Simulation summary

MoSSe (Se-Mo-S upward) sliding atop MoSSe (S-Mo-Se upward) from AbA BcB to AbA CaC stacking, at +4% biaxial strain, sites lettered from the bottom, anions in capitals
functional: rev-vdW-DF2
remark: the same calculation in r2SCAN+rVV10 missed its lab check; sensitive to the choice of valence shells
width of a shear domain wall (Frenkel-Kontorova model): 3.32 nm